| formula | symmetry | system | functional | remark | result |
|---|---|---|---|---|---|
| tetragonal Al2Os | I4/mmm, #139 | - | r2SCAN | - | V/N 13.8 Å3/atom |
| chalcopyrite AIS | - | - | r2SCAN | - | total magnetic moment per atom 0.00 μB per atom |
| FeInF6 | R-3 | (2-1-13) surface | r2SCAN+U | - | surface energy per unit area 0.61 J/m^2 |
| monoclinic LiBH3 | C2/m, #12 | - | r2SCAN+rVV10 | - | rigidity modulus 22 GPa; elastic modulus (E) 55 GPa |
| Ti3SnC | Pm-3m | - | r2SCAN | - | theoretical density 6.00 g cm⁻³; ΔE vs. competing phases 63 meV per atom; cohesive energy per atom 5.63 eV per atom; density of states at the Fermi level 0.73 per eV per atom |
| tetragonal Al2MgTe4 | I-4, #82 | (100) slab | r2SCAN | - | ionization potential (IP) 5.63 eV |
| orthorhombic CoCs2Se2 | Ibam, #72 | (010) slab | r2SCAN | - | surface energy per unit area 0.13 J/m^2 |
| cubic V3Te | Pm-3n, #223 | - | r2SCAN+rVV10 | - | theoretical density 8.07 g cm⁻³; ΔE vs. competing phases 96 meV per atom; cohesive energy per atom 4.55 eV per atom; density of states at the Fermi level 0.61 per eV per atom |
| tetragonal CuZrSiAs | P4/nmm, #129 | - | optB86b-vdW | - | total magnetic moment per atom 0.00 μB per atom |
| orthorhombic IrY2O6 | P2_12_12_1, #19 | - | r2SCAN | - | largest atomic magnetic moment 1.05 μB; saturation magnetisation μ_0M_s 0.00 T; min(E_non-FM) − EFM -39 meV per magnetic atom |
| rhombohedral Na2MgC2O6 | R-3, #148 | (0001) slab | r2SCAN | - | ionization potential (IP) 4.97 eV |
| KGeP | P63mc | - | r2SCAN | - | theoretical density 3.14 g cm⁻³; ΔE vs. competing phases 33 meV per atom; cohesive energy per atom 3.09 eV per atom |
| NaClF4 | I4/mcm | (112) surface | r2SCAN | - | surface energy per unit area 0.20 J/m^2 |
| monoclinic sodium cyanamide | C2/m, #12 | - | AFQMC on cohesion (with the RPA's size correction) | - | E_coh (AFQMC) 4.426 eV per atom; relative correlation contribution to the cohesive energy 41 % |
| hexagonal PuNpB4 | P6/mmm, #191 | - | r2SCAN | - | ε at σ_max in tension 32 %; theoretical tensile strength along c 33.87 GPa |
| SrAg9Al2 | I41/amd | - | r2SCAN | - | V/N 19.1 Å3/atom |
| cubic SnNi4Sb12 | Im-3, #204 | - | r2SCAN | - | V/N 23.3 Å3/atom |
| tetragonal AuNb | P4/nmm, #129 | (101) slab | r2SCAN | - | surface energy per unit area 1.81 J/m^2 |
| trigonal Ga2ZnSc3 | P-3m1, #164 | (01-13) slab | r2SCAN | - | surface energy per unit area 1.41 J/m^2 |
| aluminium antimonide | - | - | derived from the RPA on a second structure type (on r2SCAN's orbitals) | - | unsigned energy difference vs. the rock salt polymorph (RPA) 278 meV per atom |
| D022-Ga3Ti | - | - | r2SCAN | - | ΔHf -0.40 eV per atom |
| TiMn6Al5 | Immm | - | r2SCAN | - | ΔHf -0.23 eV per atom |
| V5O12 | P21/c | - | r2SCAN+U | the magnetic order is undecided | largest atomic magnetic moment 0.69 μB; saturation magnetisation μ_0M_s 0.05 T; min(E_non-FM) − EFM 0.0 meV per magnetic atom |
| monoclinic SrNaPS4 | P2_1/m, #11 | - | r2SCAN+rVV10 | - | V/N 24.1 Å3/atom |